First-principles data

According to r2SCAN+rVV10, CsNaK2I4 (P2/m) has a hole effective mass (harmonic mean over directions) of 1.048 m_e.

At the r²SCAN level, AgCu (P4/nmm) shows a V/N of 14.4 Å³/atom.

According to r²SCAN, Ga5Sb3Se3 (Pmm2) has an E_form of -0.41 eV atom⁻¹.

According to GGA-PBEsol, CsK2I3 (P-3m1) has an E_form of -1.64 eV atom⁻¹.

At the DD-RSH-CAM level, CsZnCuSe2 (Cmme) shows a calculated direct band gap of 4.165 eV.

At the GGA-PBEsol level, CaF2-type CoSi2 (+1% biaxial strain in the (001) plane) shows an electrical resistivity at 300 K of 9.4 μΩ-cm. Experiment gives unstrained CoSi2 (Fm-3m) a resistivity of 15 μΩ cm (single crystal, 298 K, high residual resistivity from defects).

According to r²SCAN, B2 CoAl (Pm-3m) (+1.2% shear strain between [110] and [001]) (remark: without LO-TO splitting) has a top zone-centre optical mode of 357 cm⁻¹.

At the r²SCAN level, L21 TiCo2Al (-1% uniaxial strain along [110]) shows a net spin moment of 0.25 μ_B/atom. In experiments on unstrained TiCo2Al (L2_1, Fm-3m), the saturation moment per atom is 0.175 μB.

According to DFT-LDA, Al6AsP3Sb2 (P1) (remark: doubtful) has a hole effective mass (harmonic mean over directions) of 0.404 m_e.

At the BEEF-vdW level, Y2C electride (R-3m) (-0.8% biaxial strain in the (0001) plane) shows a calculated band gap Eg of 0.00 eV. Measurements on unstrained Y2C (R-3m) find a band gap of 0 eV (metallic, no gap).

According to MS0, MnBeZn2O4 (I-42m) (remark: doubtful: it includes the strain energy of another functional's geometry) has an E_form of -1.88 eV atom⁻¹.

At the r²SCAN level, Cd2SeTe (I-42d) (at 0.5 GPa) (remark: without LO-TO splitting) shows a top zone-centre optical mode of 182 cm⁻¹.